## NiAuSn4 [P21/c], (010) surface, 12.7 Å film
PBEsol results
work function: 4.4 eV

## (111) cubic WIr3 surface [Pm-3m], film thickness 8.9 Å
HSE06 results
work function: 5.5 eV

## SbSe2 [P-3m1], sheet, 2 layers
LDA results
work function: 5.5 eV

## (110) cubic NiCuTe surface [F-43m], film thickness 8.2 Å
PBEsol results
work function: 4.7 eV

## (001) monoclinic Mg8Rh2Au surface [C2/m], film thickness 12.4 Å
BEEF-vdW results
work function: 3.2 eV

## (100) tetragonal Ti4Nb4Zn surface [I4/mmm], film thickness 4.7 Å
r²SCAN+rVV10 results
work function: 3.7 eV

## Zr2AgZn6 [P6/mmm], (11-20) surface, 7.6 Å film
vdW-DF3-opt2 results
work function: 4.7 eV

## Rh2In2Sn, (10-10)-oriented slab, ~8 Å thick, indexed on the ordered crystal's axes, outermost In replaced by Pb
PBEsol results
work function: 4.2 eV

## VW, (001)-oriented slab, ≈9-Å-thick layer, film plane {110} in the underlying cubic frame, outermost V exchanged for Cr
r2SCAN results
work function: 4.8 eV

## (11-20) rhombohedral TiNbC surface [R3m], film thickness 4.6 Å
PBEsol results
work function: 3.4 eV

## (100) tetragonal HfZr2Ga2 surface [P4/mbm], film thickness 10.8 Å
PBEsol results
work function: 3.8 eV

## (010) orthorhombic LaAsS surface [Pnma], film thickness 5.9 Å
PBEsol results
work function: 4.1 eV